Simulation summary

Formula & Case & Functional & Remark & Result \\
\hline
antiparallel-stacked bilayer HfS$_2$ (AbC CbA) & biaxial strain ε = +4%, site order: bottom to top, uppercase = anion & DFT-LDA & not checked against measurements & energy relative to AbC AcB stacking 47.23 meV per unit cell; interlayer spacing between the facing atomic planes 3.405 Å \\
180°-twisted PtS$_2$ bilayer shifted halfway from AbC AcB to AbC BaC stacking & site order: bottom to top, uppercase = anion & optB86b-vdW & not checked against measurements; sensitive to the choice of valence shells & energy relative to AbC AcB stacking 24.70 meV per unit cell; interlayer spacing between the facing atomic planes 2.953 Å \\
antiparallel bilayer of HfS2 on ZrS2 with its upper layer shifted 1/6 of the cell's long diagonal from AbC CbA stacking & sites lettered from the bottom, anions in capitals, strained to a common lattice, AbC AcB is at 1/3 & r2SCAN+rVV10 & not checked against measurements & energy relative to AbC AcB stacking 37.81 meV per unit cell; interlayer spacing between the facing atomic planes 3.354 Å; electrostatic potential step (vacuum above minus below) 33.2 mV \\
an antiparallel bilayer of SnS2 on HfS2 in AbC CbA stacking & sites lettered from the bottom, anions in capitals, strained to a common lattice & rev-vdW-DF2 & not checked against measurements; sensitive to the choice of valence shells & energy relative to AbC AcB stacking 72.29 meV per unit cell; interlayer spacing between the facing atomic planes 3.565 Å \\